First-principles data

HSE06 on r2SCAN geometries run on amorphous Ga-Zn oxide (Ga:Zn = 2:1), Ga atom (bonded to 4 O; 3.86 Å from the defect) at an O vacancy with two H 3.4 and 5.8 Å away (charge +2; as one H on metal and a hydroxyl; the missing O was bonded to 2 Ga and 1 Zn; the metals nearest to the vacant site are Ga at 1.7 Å, Ga at 2.0 Å, Zn at 2.2 Å, Ga at 3.3 Å and Zn at 3.4 Å) (remark: such values missed their lab check; a learned potential made the glass; includes a lasting rearrangement of the glass) finished: quadrupole coupling C_Q of ⁷¹Ga = 22.5 MHz
LAK on r2SCAN geometries run on a-InGaZnO (In:Ga:Zn = 1:3:2), Ga atom (bonded to 5 O; to 4 O without the defect; 2.57 Å from the defect) at interstitial H (charge -1; as a hydroxyl; nearest metals Zn at 2.3 Å, Zn at 2.4 Å, Ga at 2.6 Å, In at 2.6 Å and In at 3.0 Å) (remark: such values missed their lab check; a learned potential made the glass; metals trap two of the electrons, and in HSE06 such forms are almost never as stable as charge +1) finished: quadrupole coupling C_Q of ⁷¹Ga = 14.4 MHz
DFT-r2SCAN run on amorphous InGaO_x (In/Ga = 1/5), Ga atom (bonded to 4 O; 3.89 Å from the defect) at an O vacancy (charge +2; the missing O was bonded to 2 In and 2 Ga; nearest metals Ga at 1.7 Å, Ga at 2.2 Å, In at 2.5 Å, In at 2.9 Å and Ga at 3.1 Å) (remark: such values missed their lab check; a learned potential made the glass; includes a lasting rearrangement of the glass) finished: quadrupole coupling C_Q of ⁷¹Ga = 19.4 MHz, field-gradient asymmetry η = 0.81
LAK on r2SCAN geometries run on amorphous In-Ga-Zn oxide (In:Ga:Zn = 1:4:1), Ga atom (bonded to 4 O at 1.79 to 1.88 Å), defect-free, quenched sample 4 (remark: such values missed their lab check; a learned potential made the glass) finished: quadrupole coupling C_Q of ⁷¹Ga = -19.6 MHz
DFT-r2SCAN run on amorphous In-Ga-Zn oxide (In:Ga:Zn = 1:2:1), Ga atom (bonded to 5 O; 3.49 Å from the defect) at interstitial H (charge +1; as a hydroxyl; nearest metals Zn at 2.4 Å, Ga at 2.5 Å, In at 2.7 Å, Zn at 2.8 Å and Zn at 2.9 Å) (remark: such values missed their lab check; a learned potential made the glass; the sign means little, as η is near 1) finished: quadrupole coupling C_Q of ⁷¹Ga = -13.7 MHz, field-gradient asymmetry η = 0.91
LAK on r2SCAN geometries run on amorphous GaZnO_x (Ga/Zn = 1/1), Ga atom (bonded to 6 O; 2.95 Å from the defect) at interstitial H (charge -1; as H on metal; nearest metals Ga at 1.6 Å, Zn at 2.1 Å, Ga at 2.9 Å, Zn at 3.0 Å and Zn at 3.3 Å) (remark: such values missed their lab check; a learned potential made the glass; usually not the lowest form at this charge) finished: quadrupole coupling C_Q of ⁷¹Ga = 13.6 MHz
LAK on r2SCAN geometries run on amorphous In-Ga oxide (In:Ga = 3:1), Ga atom (bonded to 4 O; to 5 O without the defect; 2.40 Å from the defect) at an O vacancy (charge +2; the missing O was bonded to 3 In and 1 Ga; nearest metals In at 1.9 Å, In at 2.2 Å, Ga at 2.4 Å, In at 2.6 Å and In at 3.3 Å) (remark: such values missed their lab check; a learned potential made the glass) finished: quadrupole coupling C_Q of ⁷¹Ga = 18.2 MHz
DFT-r2SCAN run on amorphous GaZnO_x (Ga/Zn = 5/1), Ga atom (bonded to 4 O; to 5 O without the defect; 3.24 Å from the defect) at an O vacancy (charge +2; the missing O was bonded to 3 Ga and 1 Zn; nearest metals Zn at 2.3 Å, Ga at 2.4 Å, Ga at 2.5 Å, Ga at 2.6 Å and Ga at 3.2 Å) (remark: such values missed their lab check; a learned potential made the glass; includes a lasting rearrangement of the glass; the sign means little, as η is near 1) finished: quadrupole coupling C_Q of ⁷¹Ga = 19.6 MHz, field-gradient asymmetry η = 0.92